Computed values

When interstitial C at the coincidence interface of Al3Sc(111) with Ta-terminated WC-type TaN(0001) (most stable interstitial site, one solute atom per 0.87 nm², matched at 1:4 surface cells, rotated by 0°, TaN strained by -1.6% and -1.6%) is calculated with r²SCAN (remark: not checked against measurements; an idealized interface, with no sites tried inside the TaN), the segregation energy, E$_{seg}$, with the solute at an interstitial site in bulk Al$_3$Sc as reference (negative for attraction) is -0.63 eV. When the interfacial fluorine interstitial in coincidence-matched Al$_3$Sc(111)/Ti(0001) (one solute atom per 0.87 nm², with Ti strained -1.6% and -1.6% to fit a 1:4 surface-cell match at 0° rotation) is calculated with RPBE (remark: not checked against measurements; an idealized interface, with no sites tried inside the Ti), the segregation energy at the most stable site, relative to an interstitial site in bulk Al$_3$Sc (negative = favourable) is -1.16 eV. We ran r²SCAN on O_i at the Al$_3$Sc(111)/TiN(111) CSL interface (Ti-terminated TiN) (most stable interstitial site, 0.87 nm² per solute atom, 1:4 coincidence of surface unit cells, 0° in-plane rotation, strain in TiN of -3.4% and -3.4%) (remark: not checked against measurements; an idealized interface, with no sites tried inside the TiN) and found that its segregation energy, E$_{seg}$, with the solute at an interstitial site in bulk Al$_3$Sc as reference (negative for attraction) is -0.51 eV. When F in an interstitial site at the commensurate Al$_3$Sc(111)/low-quartz SiO$_2$(0001) interface with O termination on the SiO$_2$ side (solute coverage 1 atom per 0.87 nm², 3:4 coincidence cell, 30° rotation, SiO$_2$ strained 1.7% and 1.7%) is calculated with r²SCAN (remark: not checked against measurements; an idealized interface, with no sites tried inside the SiO2; the partner has distorted; a lower structure may exist), the segregation energy at the most stable site, relative to an interstitial site in bulk Al$_3$Sc (negative = favourable) is -3.63 eV. We ran RPBE on interstitial F at the Σ11 (113)[1-10] symmetric tilt grain boundary in L12 Al3Sc (1 solute atom per 1.11 nm²) (remark: not checked against measurements) and found that its segregation energy at the most stable site, relative to an interstitial site in bulk Al$_3$Sc (negative = favourable) is -1.18 eV. We ran rev-vdW-DF2 on interstitial O at the coincidence interface of Al3Sc(111) with two sheets of graphene (1 solute per 0.87 nm², 3:16 surface-cell coincidence, twist 30°, graphene strain 1.8% and 1.8%) (remark: not checked against measurements; an idealized interface, with no sites tried inside the graphene) and found that its segregation energy at the most stable site, relative to an interstitial site in bulk Al$_3$Sc (negative = favourable) is -1.43 eV.